First-principles data

When Al₂GaSb₃ (space group P3m1) is calculated with RS-DDH, the theoretical smallest direct gap is 0.906 eV. We ran HSE on LaCa₂Se₃ (space group Immm) and found that its volume is 26.8 Å³/atom. We ran HSE on Ni₂YGeAs (space group Fmm2) and found that its theoretical band gap is 0.00 eV. We ran PET-MAD-S 1.6 (machine-learned potential) on CaHg2Zn2S5 (space group R3m) and found that its volume is 24.2 Å³/atom.